First-principles data

We ran LAK on r2SCAN geometries on a Ga atom (bonded to 4 O; 2.77 Å from the defect) at an O vacancy holding one H (charge -1; as H on metal; the missing O was bonded to 1 In and 2 Ga; nearest metals Ga at 1.5 Å, In at 1.6 Å, Ga at 2.3 Å, Ga at 3.3 Å and Zn at 3.6 Å) in amorphous 1:4:1 indium-gallium-zinc oxide (remark: such values missed their lab check; a learned potential made the glass; metals trap two of the electrons, and in HSE06 such forms are almost never as stable as charge +1) and found that its quadrupole coupling C_Q of ⁷¹Ga is 16.1 MHz.
We ran LAK on r2SCAN geometries on a Ga atom (bonded to 4 O; 2.83 Å from the defect) at interstitial H (charge +1; as a hydroxyl; nearest metals Ga at 2.4 Å, Zn at 2.6 Å, Zn at 2.8 Å, Ga at 2.8 Å and In at 3.0 Å) in amorphous In-Ga-Zn oxide (In:Ga:Zn = 1:1:2) (remark: such values missed their lab check; a learned potential made the glass; the sign means little, as η is near 1) and found that its quadrupole coupling C_Q of ⁷¹Ga is 13.0 MHz.
When a Ga atom (bonded to 5 O; 3.46 Å from the defect) at interstitial H (charge -1; as H on metal; nearest metals Ga at 1.5 Å, Ga at 2.3 Å, Ga at 3.0 Å, Ga at 3.4 Å and Ga at 3.5 Å) in amorphous Ga2O3 is calculated with HSE06 on r2SCAN geometries (remark: such values missed their lab check; a learned potential made the glass; usually not the lowest form at this charge; includes a lasting rearrangement of the glass), the quadrupole coupling C_Q of ⁷¹Ga is 13.1 MHz.
When a Ga atom (bonded to 4 O; 3.43 Å from the defect) at interstitial H (charge -1; as H on metal; nearest metals In at 1.7 Å, Ga at 2.9 Å, In at 2.9 Å, Ga at 3.4 Å and Ga at 3.5 Å) in low-density non-crystalline InGaZnO$_4$ (mass density 5.53 g/cm³) is calculated with HSE06 on r2SCAN geometries (remark: such values missed their lab check; a learned potential made the glass; usually not the lowest form at this charge; includes a lasting rearrangement of the glass; the sign means little, as η is near 1), the quadrupole coupling C_Q of ⁷¹Ga is 16.4 MHz.
When a Ga atom (bonded to 4 O at 1.80 to 1.98 Å) in amorphous Ga-Zn oxide (Ga:Zn = 5:1) (defect-free, quenched sample 2) is calculated with r2SCAN with semicore states (remark: such values missed their lab check; a learned potential made the glass; the sign means little, as η is near 1), the quadrupole coupling C_Q of ⁷¹Ga is 26.2 MHz.
We ran r2SCAN with semicore states on a Ga atom (bonded to 4 O at 1.83 to 1.88 Å) in amorphous In-Ga oxide (In:Ga = 1:1) (defect-free, quenched sample 3) (remark: such values missed their lab check; a learned potential made the glass) and found that its quadrupole coupling C_Q of ⁷¹Ga is 7.3 MHz.
When a Ga atom (bonded to 4 O; 3.80 Å from the defect) at an O vacancy (charge 0; the missing O was bonded to 2 In, 1 Ga and 1 Zn; nearest metals Zn at 1.5 Å, In at 1.9 Å, Ga at 2.5 Å, In at 2.6 Å and Zn at 3.1 Å) in amorphous 2:1:2 indium-gallium-zinc oxide is calculated with HSE06 on r2SCAN geometries (remark: such values missed their lab check; a learned potential made the glass), the quadrupole coupling C_Q of ⁷¹Ga is -15.7 MHz.
We ran r2SCAN on a Ga atom (bonded to 4 O at 1.81 to 1.91 Å) (the higher in coupling of 2 such) in amorphous indium gallium oxide with an atomic In:Ga ratio of 2:1 (undefected host, quenched structure no. 1) (remark: such values missed their lab check; a learned potential made the glass) and found that its quadrupole coupling C_Q of ⁷¹Ga is 19.8 MHz and its field-gradient asymmetry η is 0.58.
When a Ga atom (neighbours O at 1.82, 1.87, 1.90 and 1.92 Å; nearest metal Ga at 2.80 Å; 2.12 Å from the defect) at an O vacancy (charge +2; the missing O was bonded to 3 Ga; nearest metals Ga at 1.7 Å, Ga at 2.1 Å, Ga at 2.2 Å, Ga at 2.4 Å and Ga at 3.2 Å) in amorphous indium gallium oxide with an atomic In:Ga ratio of 1:5 is calculated with HSE06 on r2SCAN geometries (remark: such values missed their lab check; a learned potential made the glass), the quadrupole coupling C_Q of ⁷¹Ga is 23.0 MHz and the field-gradient asymmetry η is 0.85.
We ran HSE06 on r2SCAN geometries on a Ga atom (bonded to 5 O; 3.71 Å from the defect) at interstitial H (charge -1; as a hydroxyl; nearest metals Ga at 2.4 Å, Ga at 2.5 Å, Zn at 2.5 Å, Ga at 2.7 Å and Ga at 2.9 Å) in amorphous gallium zinc oxide with an atomic Ga:Zn ratio of 1:1 (remark: such values missed their lab check; a learned potential made the glass; metals trap two of the electrons, and in HSE06 such forms are almost never as stable as charge +1; includes a lasting rearrangement of the glass) and found that its quadrupole coupling C_Q of ⁷¹Ga is 15.8 MHz.
We ran LAK on r2SCAN geometries on a Ga atom (bonded to 5 O; 3.64 Å from the defect) at an O vacancy holding two H (charge +2; as one H on metal and a hydroxyl; the missing O was bonded to 1 Ga and 3 Zn; nearest metals Ga at 1.7 Å, Zn at 2.1 Å, Zn at 2.2 Å, Zn at 2.7 Å and Ga at 3.0 Å) in amorphous 1:3:2 indium-gallium-zinc oxide (remark: such values missed their lab check; a learned potential made the glass; includes a lasting rearrangement of the glass) and found that its quadrupole coupling C_Q of ⁷¹Ga is 31.3 MHz.
When a Ga atom (bonded to 4 O at 1.81 to 1.91 Å) (the lower in coupling of 2 such) in amorphous In-Ga oxide (In:Ga = 3:1) (defect-free, quenched sample 2) is calculated with LAK on r2SCAN geometries (remark: such values missed their lab check; a learned potential made the glass), the quadrupole coupling C_Q of ⁷¹Ga is 13.8 MHz.
When a Ga atom (bonded to 4 O at 1.80 to 1.98 Å) in amorphous 2:2:1 indium-gallium-zinc oxide (undefected host, quenched structure no. 3) is calculated with LAK on r2SCAN geometries (remark: such values missed their lab check; a learned potential made the glass), the quadrupole coupling C_Q of ⁷¹Ga is 28.2 MHz.
We ran HSE06 on r2SCAN geometries on a Ga atom (bonded to 4 O at 1.81 to 1.91 Å) (the higher in coupling of 2 such) in amorphous Ga-Zn oxide (Ga:Zn = 2:1) (defect-free, quenched sample 2) (remark: such values missed their lab check; a learned potential made the glass) and found that its quadrupole coupling C_Q of ⁷¹Ga is 28.9 MHz.
We ran r2SCAN on a Ga atom (bonded to 4 O; 3.22 Å from the defect) at an O vacancy holding one H (charge -1; as H on metal; the missing O was bonded to 2 Ga and 1 Zn; nearest metals Ga at 1.7 Å, Ga at 1.9 Å, Zn at 2.4 Å, Ga at 2.6 Å and Ga at 3.7 Å) in amorphous 2:1:1 indium-gallium-zinc oxide (remark: such values missed their lab check; a learned potential made the glass; the structure isn't a minimum in HSE06; metals trap two of the electrons, and in HSE06 such forms are almost never as stable as charge +1) and found that its quadrupole coupling C_Q of ⁷¹Ga is -17.5 MHz and its field-gradient asymmetry η is 0.69.
We ran LAK on r2SCAN geometries on a Ga atom (neighbours O at 1.81, 1.84, 1.86 and 1.88 Å; nearest metal Zn at 2.79 Å; 2.88 Å from the defect) at an O vacancy (charge +2; the missing O was bonded to 2 Ga and 2 Zn; nearest metals Zn at 1.6 Å, Zn at 2.1 Å, Ga at 2.4 Å, Ga at 2.9 Å and Zn at 3.1 Å) in amorphous gallium zinc oxide with an atomic Ga:Zn ratio of 1:2 (remark: such values missed their lab check; a learned potential made the glass; includes a lasting rearrangement of the glass) and found that its quadrupole coupling C_Q of ⁷¹Ga is 14.8 MHz and its field-gradient asymmetry η is 0.69.